With r²SCAN, we obtain for HgSiO2 in Fd-3m a ρ of 7.95 g cm⁻³, a ΔE vs. competing phases of 237 meV/atom and a cohesive energy per atom of 4.73 eV atom⁻¹.
With r²SCAN+rVV10, we obtain for Na2NpF6 in P321 a ρ of 5.99 g cm⁻³, a ΔE vs. competing phases of -42 meV/atom and a cohesive energy per atom of 5.01 eV atom⁻¹.
With r²SCAN, we obtain for Li8SnB in R-3m a ρ of 1.99 g cm⁻³, a ΔE vs. competing phases of 255 meV/atom, a cohesive energy per atom of 2.21 eV atom⁻¹ and a DOS at the Fermi level of 0.23 per eV per atom.
With r²SCAN, we obtain for CeAl2 (cerium dialuminide) in Fd-3m a ρ of 5.06 g cm⁻³, a ΔE vs. competing phases of 5 meV/atom, a cohesive energy per atom of 4.24 eV atom⁻¹ and a DOS at the Fermi level of 1.00 per eV per atom. When CeAl2 (Fd-3m) is measured, the density is 4.924 g/cm³ (X-ray density).
With r²SCAN, we obtain for Ti5Mo5Ge2B4 in I4 a ρ of 7.26 g cm⁻³, a ΔE vs. competing phases of 29 meV/atom, a cohesive energy per atom of 5.89 eV atom⁻¹ and a DOS at the Fermi level of 0.46 per eV per atom.
Calculations on Cr2TiO5 in C2/c with r²SCAN yield a ρ of 4.76 g cm⁻³, a ΔE vs. competing phases of 53 meV/atom and a cohesive energy per atom of 5.95 eV atom⁻¹.
Calculations on Mn7Ni2Sb8 in Cm with r²SCAN yield a ρ of 7.14 g cm⁻³, a ΔE vs. competing phases of 92 meV/atom, a cohesive energy per atom of 3.25 eV atom⁻¹ and a DOS at the Fermi level of 0.55 per eV per atom.
With r²SCAN, we obtain for Cs2Te (dicesium telluride) in Pbcm a ρ of 3.77 g cm⁻³, a ΔE vs. competing phases of 37 meV/atom and a cohesive energy per atom of 2.42 eV atom⁻¹. When Cs2Te (Pnma) is measured, the density is 4.3 g/cm³ (pycnometric).
With r²SCAN+rVV10, we obtain for AuScO2 in P63/mmc a ρ of 8.33 g cm⁻³ and a cohesive energy per atom of 5.89 eV atom⁻¹.
Calculations on CePt3Al2 in P6/mmm with GGA-PBE yield a ρ of 11.87 g cm⁻³, a ΔE vs. competing phases of 27 meV/atom, a cohesive energy per atom of 5.68 eV atom⁻¹ and a DOS at the Fermi level of 1.25 per eV per atom.
With r²SCAN, we obtain for NaSi2BO6 in P-4 a ρ of 2.56 g cm⁻³ and a cohesive energy per atom of 6.12 eV atom⁻¹.
Calculations on Mn3Co6Ge2As in P-3m1 with r²SCAN yield a ρ of 8.84 g cm⁻³, a ΔE vs. competing phases of 12 meV/atom, a cohesive energy per atom of 4.31 eV atom⁻¹ and a DOS at the Fermi level of 0.25 per eV per atom.
Calculations on Fe2GeO5 in Cc with r²SCAN+U yield a ρ of 5.40 g cm⁻³ and a ΔE vs. competing phases of 41 meV/atom.
With r²SCAN, we obtain for wurtz-kesterite copper zinc silicon selenide a ρ of 5.27 g cm⁻³ and a cohesive energy per atom of 3.50 eV atom⁻¹. As measured, Cu2ZnSiSe4 (wurtz-stannite, Pmn21) has a density of 5.242 g/cm³ (300 K, X-ray).
Calculations on ThMnPO in P4/nmm with r²SCAN+rVV10 yield a ρ of 8.59 g cm⁻³, a ΔE vs. competing phases of -3 meV/atom, a cohesive energy per atom of 6.30 eV atom⁻¹ and a DOS at the Fermi level of 0.35 per eV per atom.
With r²SCAN+rVV10, we obtain for EuS2O3 in C2/m a ρ of 4.41 g cm⁻³, a ΔE vs. competing phases of 138 meV/atom and a cohesive energy per atom of 4.74 eV atom⁻¹.
With r²SCAN, we obtain for CsAs2F7 in Fmm2 a ρ of 3.72 g cm⁻³, a ΔE vs. competing phases of 19 meV/atom and a cohesive energy per atom of 3.71 eV atom⁻¹.
Calculations on antifluorite Rb2O in Fm-3m with GGA-PBE yield a ρ of 3.83 g cm⁻³ and a cohesive energy per atom of 2.45 eV atom⁻¹. Experimentally, Rb2O (Fm-3m) has a density of 4 g/cm³ and a cohesive energy of 2.58 eV per atom (heats of formation).
Calculations on RbNiZrF7 in Amm2 with r²SCAN+U yield a ρ of 4.16 g cm⁻³ and a ΔE vs. competing phases of 83 meV/atom.
Calculations on LaYIr4 in F-43m with r²SCAN yield a ρ of 14.92 g cm⁻³, a cohesive energy per atom of 6.89 eV atom⁻¹ and a DOS at the Fermi level of 0.40 per eV per atom.
With r²SCAN+rVV10, we obtain for AlOF (aluminum fluoride oxide) in Pmmn a ρ of 3.53 g cm⁻³, a ΔE vs. competing phases of 73 meV/atom and a cohesive energy per atom of 6.03 eV atom⁻¹.
With GGA-PBE, we obtain for K2NiF4-type rubidium tetrafluorozincate in I4/mmm a ρ of 4.18 g cm⁻³, a ΔE vs. competing phases of -13 meV/atom and a cohesive energy per atom of 3.62 eV atom⁻¹.
With r²SCAN, we obtain for AlCr3S6 in Imm2 a ρ of 3.37 g cm⁻³, a ΔE vs. competing phases of -1 meV/atom and a cohesive energy per atom of 4.28 eV atom⁻¹.
Calculations on Rb2MgCrF6 in P4/mmm with r²SCAN+U yield a ρ of 4.22 g cm⁻³ and a ΔE vs. competing phases of 38 meV/atom.